DFT results

RbCuBr2 (C2/c) | r²SCAN+rVV10 | mass density 4.32 g/cc | decomposition energy ΔE_d (compound minus competing phases) 12 meV atom⁻¹ | E_coh per atom 3.14 eV/atom
orthorhombic CaFeO3 | r2SCAN | mass density 4.54 g/cc | decomposition energy ΔE_d (compound minus competing phases) -27 meV atom⁻¹ | E_coh per atom 5.33 eV/atom | DOS at E_F 0.18 per eV per atom
Cu5Ge (P-62m, No. 189) | r2SCAN | mass density 9.00 g/cc | decomposition energy ΔE_d (compound minus competing phases) 10 meV atom⁻¹ | E_coh per atom 3.88 eV/atom | DOS at E_F 0.32 per eV per atom
TaNbSe3 (P21/m, No. 11) | r²SCAN+rVV10 | mass density 8.41 g/cc | decomposition energy ΔE_d (compound minus competing phases) 13 meV atom⁻¹ | E_coh per atom 5.59 eV/atom | DOS at E_F 0.32 per eV per atom
Ti3TaAl2C2 (P3m1, No. 156) | r2SCAN | mass density 6.00 g/cc | decomposition energy ΔE_d (compound minus competing phases) 2 meV atom⁻¹ | E_coh per atom 6.32 eV/atom | DOS at E_F 0.34 per eV per atom
SnSe2 (Fdd2) | r2SCAN | mass density 4.25 g/cc | decomposition energy ΔE_d (compound minus competing phases) 41 meV atom⁻¹ | E_coh per atom 3.16 eV/atom [measured: SnSe2 (P-3m1): cohesive energy = 3.03 eV per atom (heats of formation); SnSe2 (trigonal, P-3m1): density = 6.01 g/cm³]
YAu3Ga2 (C2/m) | r2SCAN | mass density 11.99 g/cc | decomposition energy ΔE_d (compound minus competing phases) 7 meV atom⁻¹ | E_coh per atom 3.92 eV/atom | DOS at E_F 0.29 per eV per atom
Na2Li2B2O5 (Cmcm, No. 63) | r2SCAN | mass density 2.46 g/cc | decomposition energy ΔE_d (compound minus competing phases) -16 meV atom⁻¹ | E_coh per atom 5.29 eV/atom
Zr5CdPb3 (P63/mcm, No. 193) | r2SCAN | mass density 9.66 g/cc | decomposition energy ΔE_d (compound minus competing phases) -10 meV atom⁻¹ | E_coh per atom 4.57 eV/atom | DOS at E_F 0.67 per eV per atom
CaHf15O31 (P1, No. 1) | r2SCAN | mass density 9.54 g/cc | decomposition energy ΔE_d (compound minus competing phases) 48 meV atom⁻¹ | E_coh per atom 7.69 eV/atom
TiSn2O4 (P42/mbc, No. 135) | r²SCAN+rVV10 | mass density 5.47 g/cc | decomposition energy ΔE_d (compound minus competing phases) 28 meV atom⁻¹ | E_coh per atom 5.58 eV/atom
CaNi3 (R-3m, No. 166) | r2SCAN | mass density 6.33 g/cc | decomposition energy ΔE_d (compound minus competing phases) -4 meV atom⁻¹ | E_coh per atom 4.13 eV/atom | DOS at E_F 0.69 per eV per atom
LiMgPdSn-type TiFeCoAl | r2SCAN | mass density 6.61 g/cc | decomposition energy ΔE_d (compound minus competing phases) -11 meV atom⁻¹ | E_coh per atom 4.88 eV/atom
UTcC2 (Pnma) | r2SCAN | mass density 12.13 g/cc | decomposition energy ΔE_d (compound minus competing phases) -6 meV atom⁻¹ | E_coh per atom 7.01 eV/atom | DOS at E_F 0.50 per eV per atom
Ba3CaO4 (R-3c, No. 167) | r2SCAN | mass density 5.36 g/cc | decomposition energy ΔE_d (compound minus competing phases) 252 meV atom⁻¹ | E_coh per atom 5.07 eV/atom
Ti8ON4 (P-4m2, No. 115) | r2SCAN | mass density 5.05 g/cc | decomposition energy ΔE_d (compound minus competing phases) 53 meV atom⁻¹ | E_coh per atom 6.27 eV/atom | DOS at E_F 0.60 per eV per atom